Calculated properties

zinc oxide, substitutional F on the O site (F_{O}), charge state +1 | r²SCAN + T-matrix (remark: not checked against measurements; the defect's scattering is probably a little low; a charged defect's resonance can depend on the cell's size) | lowest phonon resonance frequency (sharp or broad resonance) in the scattering phase shifts 5.6 THz
aqueous Ge(SiH3)(OH)2-SiH3 + OH⁻ reaction (Ge–Si cleavage, SiGe cluster model), cluster-continuum, 1 added explicit waters, etchant at 1 M, addition–elimination via an adduct | DLPNO-CCSD(T)/CBS//B3LYP-D4 plus ωB97M-V/SMD solvation (remark: this method missed its lab check; with so few waters the separated reactants lie too high, so the etchant seems too reactive) | free energy of the pre-reaction complex with respect to the isolated reactants at 25 °C -14.4 kJ mol⁻¹ | ΔG‡(TS1) vs. separated reactants (Ge–O formation + H transfer, 25 °C) 18.0 kJ mol⁻¹ | Gibbs energy change from the separated reactants to the first intermediate (adduct) at 25 °C 11.5 kJ mol⁻¹ | relative free energy of TS2 at 25 °C (Ge-Si cleavage, separated reactants taken as zero) 56.7 kJ mol⁻¹ | free energy of intermediate 2, with the bond cleaved and a new group on the centre, relative to the isolated reactants at 25 °C 46.4 kJ mol⁻¹ | Gibbs free energy of TS3 (H transfer) relative to the separated reactants at 25 °C 54.2 kJ mol⁻¹
ordered Hf0.5Zr0.5O2 (Pc), La–C complex (La_{Hf}–C_{O}), polar orthorhombic phase, alternating Hf/Zr (001) layers, charge state -1, O site coordinated by 2 Hf (2.12–2.24 Å) and 2 Zr (2.15–2.26 Å) | r²SCAN (remark: such values missed their lab check) | initial-state O 1s BE shift vs. pristine bulk (one atom at 2.4 Å from the defect center, lower-valued of 2 distinct environments there) -0.36 eV | initial-state O 1s core-level binding energy shift relative to the pristine crystal for an atom 2.4 Å from the defect center (higher value of 2 inequivalent site types at that distance) -0.16 eV | initial-state O 1s BE shift vs. pristine bulk (one atom at 2.7 Å from the defect center, lower-valued of 2 distinct environments there) -0.32 eV | initial-state O 1s core-level binding energy shift relative to the pristine crystal for an atom 2.7 Å from the defect center (higher value of 2 inequivalent site types at that distance) 1.45 eV | O 1s initial-state CLS (binding-energy scale, perfect-crystal reference) of one atom at a distance of 2.8 Å from the defect centre 0.09 eV | O 1s initial-state CLS (binding-energy scale, perfect-crystal reference) of one atom at a distance of 3.0 Å from the defect centre -0.43 eV
a-In-Zn-O (cation ratio In:Zn = 1:3), In atom (with a share of the trapped electrons; neighbours O at 2.12, 2.16 and 2.18 Å; H at 2.01 Å; nearest metal Zn at 2.68 Å; 1.53 Å from the defect) at an O vacancy holding one H (charge -1; as H on metal; the missing O was bonded to 1 In and 3 Zn; nearest metals In at 1.5 Å, Zn at 1.8 Å, Zn at 1.9 Å, Zn at 2.2 Å and In at 3.3 Å) | r²SCAN (remark: such values missed their lab check, which had only other elements; a learned potential made the glass; it may ionize in a larger cell; metals trap two of the electrons, and in HSE06 such forms are almost never as stable as charge +1) | ¹¹⁵In C_Q 73 MHz | asymmetry ηQ of the quadrupole coupling tensor 0.53
amorphous LaAlO3, one Ar atom, at one cell's bottleneck, in a ring of 1 Al, 4 La and 5 O atoms, centred 1.65 Å from the nearest atom of the undisturbed glass, closest contact Ar to O 2.60 Å | r²SCAN+rVV10 (remark: a learned potential made the glass; bonds of the glass change) | length of the diffusive jump over the energy barrier 3.3 angstrom | Δr_max of the glass atoms (initial to final state of the jump) 0.9 angstrom | single-hop migration barrier from the shallower site (coarser settings) 0.55 eV | single-jump Ea from the more stable side (coarser settings) 0.57 eV
Al (Fm-3m), randomly placed Ta atoms on Al sites, 2.9 per 100 lattice sites | PBEsol | shortest Ta–Ta distance 2.78 angstrom | minimum Ta–Al nearest-neighbor distance 2.78 angstrom | shortest Al–Al distance 2.71 angstrom
O interstitial near the amorphous Hf0.5Zr0.5O2/amorphous SiO2 interface, on the a-Hf0.5Zr0.5O2 side, 1.2 Å from interface 1, bonds to Zr: 3 at charge +1, 3 at charge -2 | r²SCAN (remark: one site in one model; the glass itself may hold the carrier; includes a wider rearrangement of the stack; the defect moves or rebonds away from this site; not converged with the cell's size; the same calculation in HSE06 missed its lab check) | E(0/-2) − EV, with EV of amorphous Hf0.5Zr0.5O2 0.75 eV
BN (F-43m, No. 216), copper incorporated on the boron sublattice, total spin moment of 2 μB in the 0 charge state and 1 μB in the -1 charge state, with a metastable structure in the 0 charge state | DD-r²SCAN (remark: such values missed their lab check) | Franck–Condon shift dFC in charge state 0, from the geometry of charge state -1 0.40 eV | Huang–Rhys S of the final charge state 0 after a vertical transition at the geometry of charge state -1 4.8 | effective phonon energy ħΩ in charge state 0, along the 0/-1 configuration coordinate 64 meV | Franck–Condon shift dFC in charge state -1, from the geometry of charge state 0 0.45 eV | Huang–Rhys S of the final charge state -1 after a vertical transition at the geometry of charge state 0 5.4 | effective phonon energy ħΩ in charge state -1, along the 0/-1 configuration coordinate 67 meV
pristine Si(001)(2×1), gain peak (mostly the symmetric Si-H stretch of SiH2 bonded to Cl and Ge) in the infrared difference spectrum (after less before, reacting groups only, field normal to the surface, 20 cm-1 line width) of the step SiH3Cl(g) → SiH2Cl* + H* (at neighbouring atoms of two dimers in one row (bare Si and bare Ge)), simulation cell of 2.4 nm² | r²SCAN+rVV10 (remark: not checked against measurements; the product may have lower forms) | height-matched single-line IR intensity gained per simulation cell 15 km/mol
hydroxylated α-Al2O3(0001), with 15.3 bridging OH per nm², C atom (in a molecule with no bond to the surface; bonded to 4 C) of intact adsorbed dicobalt hexacarbonyl tert-butylacetylene, coverage 0.73 per nm² | r²SCAN on r²SCAN+rVV10 geometries | Q_Bader of C (ground state) 0.13 e | Bader charge on C in the core-hole state, including the charge of the hole -0.99 e | extra electrons in the adsorbate's Bader volumes with the core hole relative to the ground state (overestimate of charge transfer) 0.05
indium phosphide, Al interstitial defect (Al_{i}), charge state +2, 1 unpaired electron, free-carrier scattering neglected | PBEsol (partly with r²SCAN force constants) + T-matrix and Boltzmann transport (remark: the same calculation in r2SCAN missed its lab check on dopants that give free carriers; the defect's scattering is probably a little low; leaves out scattering by the defect's spin or reorientation) | phonon thermal conductivity at room temperature and a defect density of 1 × 10¹⁷ cm⁻³ 51.0 W/m·K | lattice thermal conductivity (LTC) with 1 × 10^18 defects/cm^3 at room temperature 49.8 W/m·K | κph (T = 300 K, n_def = 1 × 10¹⁹ cm⁻³) 41.4 W/m·K | phonon thermal conductivity at room temperature and a defect density of 1 × 10²⁰ cm⁻³ 22.6 W/m·K | κph (T = 300 K, n_def = 1 × 10²¹ cm⁻³) 11.4 W/m·K
tetragonal (P42/nmc) Hf0.5Zr0.5O2 with Al on 12.5% of the cation sites and compensating vacancies on 3.12% of the O sites, clamped to the polar phase's (001) plane at 0% biaxial strain, in its own lowest orientation, one quasi-random Hf14Zr14Al4O62 cell | PBEsol (remark: the same calculation in r2SCAN+rVV10 missed its lab check; a more distorted form of the stress-free polar phase is lower; the tetragonal cell is distorted, and is tetragonal only on average) | energy relative to the polar o-phase (Pca2_1) film -45.8 meV per formula unit
anatase TiO2:Be,H (1 Be replacing Ti, 2 interstitial H, 16-formula-unit cell), most stable configuration found, fully relaxed cell, P1 symmetry, ideal anatase axes with a ≤ b | r²SCAN+rVV10 (remark: this method missed its lab check) | soft-mode fraction of the ionic dielectric tensor component ε_ion,cc 0.12
purple plague (Fm-3m), palladium impurity atoms dissolved, Δμi ≤ 0 and vacancy E_f ≥ 0 as the only bounds on the rich limits, no limits from other compounds | RPBE on r²SCAN geometries (remark: the same calculation in r2SCAN missed its lab check) | equilibrium activation energy Q for diffusion via Al vacancies in the Au-rich limit, measured from its lowest-energy site 1.81 eV | equilibrium activation energy for diffusion by the Al vacancy mechanism, relative to its most stable site (Al-rich limit) 4.31 eV
bare Ir(111), band of the skeletal bend at Si bonded to three F and Ir (the lower in wavenumber of 2 such; 2 modes per cell) at the reacting site before the step F* + SiF3* → SiF4 (earlier: SiF4 dissociates at its bond to F), 1.0 nm² cell | rev-vdW-DF2 (remark: such values missed their lab check in r2SCAN+rVV10) | intensity-weighted mean harmonic frequency 298 cm⁻¹
bare rutile TiO2(110), ligand transfer O* + PCl3 → O-PCl2* + Cl*, which hands Cl to a top Ti atom (originally bonded to 5 O), 1.15 nm² cell | r²SCAN+rVV10 (remark: not checked against measurements; its electronic state is in doubt; other bonds change too; sensitive to the slab's thickness) | ΔE_rxn (separated reactants → product) -1.49 eV
C (Fd-3m), Tc on C's site, charge +1, spin 1, about Td symmetry, nucleus: C with 4 C at 1.52 to 1.54 Å, 5.06 Å from the atom with the most spin, mean of 12 alike | HSE06 | isotropic ¹³C hyperfine coupling constant 0.66 MHz | b(¹³C) (where A∥ = a + 2b) 0.17 MHz | net spin within the atom's Voronoi cell 0.001 electrons
bixbyite In2O3 (Ia-3), Ti on In's site next to interstitial O, charge +1, C1 symmetry | PBEsol at r²SCAN's lattice | length of the defect's O-O bond 1.453 angstrom
Hf at the (11-22)[1-100] symmetric tilt grain boundary in hcp Ru, substituting on the most compressed Ru site, one solute atom per 0.95 nm² | r²SCAN (remark: this method missed its lab check) | E_seg vs. substitutional solute in bulk Ru (E_seg < 0: segregation favored) -0.02 eV
Ru_Sc at the Σ3 (112)[1-10] STGB in L1₂ Al3Sc, solute coverage 1.22 atoms/nm² | LAK + Landauer transport (remark: the same calculation in r2SCAN missed its lab check on pure metals' clean boundaries; may not be converged) | solute contribution to the specific grain boundary resistance 0.23 fΩ m² | resistance-area product 2.00 fΩ m² | electron reflection coefficient R (mean) 52.9 % | ballistic Landauer conductance per unit area 0.2643 ×10¹⁵ S/m²
an O vacancy with added 2 F near the interface of amorphous SiO2 on β-Ga2O3(-201), 1.0 Å into the β-Ga2O3 from interface 1 | TASK (remark: one site in one model; the same calculation in HSE06 missed its lab check) | (+1/0) CTL referenced to the VBM of β-Ga2O3 0.02 eV
SiH3SiH2* → SiH3* + SiH2* on O-precovered, Si-terminated Mo3Si(110) (5.9 O/nm²), A = 1.35 nm² | r²SCAN+rVV10//rev-vdW-DF2 (remark: the same calculation in rev-vdW-DF2 missed its lab check on clean surfaces' barriers; the layer rearranges into a higher form than its reference, and a lower one may exist) | activation energy of the reverse reaction from the separately adsorbed products 0.81 eV | ΔEa,app (covered − clean), with gas-phase reference states 0.13 eV
bare Ge(100) slab with p(2×2) dimer buckling, Pt atom (in C8H13Pt; bonded to 7 C, and to Ge of the surface) of reacted Pt(MeCp)Me3 (split into C8H13Pt (on Ge) and CH3 (on Ge)), coverage = 0.78/nm2 | r²SCAN ΔSCF on r²SCAN+rVV10 geometries (remark: not checked against measurements; other products may be lower; less sure for a transition metal in a compound) | core-level Pt 4f7/2 binding-energy shift (relative to Pt bonded to 8 C in gaseous Pt(MeCp)Me3) -0.93 eV | initial-state part of the Pt 4f7/2 shift (relative to Pt bonded to 8 C in gaseous Pt(MeCp)Me3) 1.02 eV | final-state (screening) part of the Pt 4f7/2 shift (relative to Pt bonded to 8 C in gaseous Pt(MeCp)Me3) -1.95 eV
reaction Ru(tmm)(CO)3* → Ru(CO)3* + tmm* on Al-terminated RuAl(100) precovered with 3.1 CH3CH(CH2)CH3 per nm², 1.61 nm² cell, tmm: trimethylenemethane | harmonic transition-state theory on RPBE//rev-vdW-DF2 (remark: only an estimate, as no saddle converged; may be too fast, as any rise to the separated fragments isn't counted; the reactant is unbound in this method, so this means little) | log10(kf/s⁻¹) at 200 °C -19.3 | log10(kf/s⁻¹) at 300 °C -13.7 | log10(kf/s⁻¹) at 400 °C -9.8
Cu3Al (Pmmn), one added atom of aluminum, on the Cu sublattice, displacing the host Cu, axes chosen with a < b | PBEsol + dilute-defect thermodynamics (remark: not checked against measurements; a host atom left its site as it relaxed; may not be converged with the cell's size; may depend on the cell's size) | effective E_f of the defect in stoichiometric material at low T 3.62 eV
one additional B atom incorporated in an amorphous WN matrix, one supercell, at the highest saddle point of the lowest-barrier percolating path, neighbors N 1.43, W 2.11, W 2.43, W 2.55, W 2.59, W 2.69 Å, no zero-point energy | RPBE on rescaled r²SCAN geometries (remark: not checked against measurements; one hop may have a higher saddle; an unconverged hop may be higher; for H in metallic glasses such barriers are mostly above the measured ones; a learned potential made the glass) | Ea for permeation per atom, referenced to α-rhombohedral B 1.88 eV
SiGe (F-43m) with Cd on 1.56% of the Si sites (3.7×10²⁰ cm⁻³), ordered alloy, periodic array of neutral dopants, at the undoped r2SCAN lattice, no spin-orbit coupling | LAK on r²SCAN geometries (remark: not checked against measurements; its carriers are neither clearly free nor bound; the valence band edge is ill-defined) | ΔE on doping, lowest split VBM level (minority spin) -0.195 eV | spectral weight of the lowest-lying minority-spin level derived from the valence-band edge 59 % | change in energy with doping of the next-to-lowest level split from the top of the valence band, for minority spin 0.456 eV | minority-spin spectral weight of the second-lowest VBM sublevel 39 %
WF6 adsorbed on 4H-SiC(000-1) with monolayer H termination of the top C atoms, coverage 1.02 × 10¹⁴ cm⁻², molecular state | r²SCAN+rVV10 (remark: the gap nearly closes, so it's sensitive to the cell and method) | d_min(W_ads···H_surf), nonbonded 3.51 angstrom | largest-magnitude change in W-F bond length on adsorption (signed) 0.023 angstrom
the aqueous cleavage of the Ge-F bond of [GeF4-F]⁻ by water (helped by HF), 3 further explicit waters, etchant at 1 mol/L, associative path | ωB97M-V/SMD//B3LYP-D4 (remark: this method missed its lab check) | activation free energy at 25 °C (largest rise from the reactants or any earlier minimum, on or off the pathway) 73.8 kJ mol⁻¹ | decadic logarithm of the Eyring–Polanyi rate per bond in s⁻¹ at 25 °C with etchant at 1 mol dm⁻³ -0.1
the aqueous cleavage of the Ge-Si bond of GeH(SiH3)2-SiH3 (a cluster model of SiGe) by F⁻ with NH4⁺, 3 further explicit waters, etchant at 1 mol/L, its parts already together, direct path with no adduct | ωB97M-V/SMD//B3LYP-D4 (remark: this method missed its lab check; ωB97M-V's barriers for Ge and SiGe are far above those from measured etch rates) | gas-phase electronic term ΔE‡_gas of the Gibbs energy of activation at 25 °C 149.3 kJ mol⁻¹ | solvation part of ΔG_act (continuum model, T = 25 °C) -28.3 kJ mol⁻¹ | ZPE contribution to ΔG‡ at 25 °C 1.1 kJ mol⁻¹ | ΔH‡_thermal (25 °C, excl. ZPE) 1.6 kJ mol⁻¹ | entropic contribution (−TΔS‡) to the Gibbs free energy of activation at 25 °C 51.0 kJ mol⁻¹
V_O–F complex near the a-HfO2/a-InGaZnO4 interface, 2.0 Å from interface 2 on the amorphous InGaZnO4 side | HSE06 (remark: one site in one model; a nearby site is lower; a lower state of another sort isn't counted; a lower structure may be missing; not checked against measurements) | F binding energy relative to interstitial F 5.0 Å into a-InGaZnO4, positive if bound, EF at the VBM of a-InGaZnO4 1.26 eV | Eb(F) referenced to F interstitial 5.0 Å inside a-InGaZnO4, bound > 0, EF = midgap of a-InGaZnO4 1.26 eV | binding energy relative to interstitial F 5.0 Å into amorphous InGaZnO4, bound positive, Fermi level at the amorphous InGaZnO4 conduction band edge 1.26 eV
NiN adsorbed on Al-terminated NiAl(100) | rev-vdW-DF2 | total net Bader charge summed over the adsorbate atoms -2.46 e | change in work function due to adsorption of one adsorbate per 1.0 nm² 0.25 eV | highest harmonic vibrational frequency of the adsorbate 604 cm⁻¹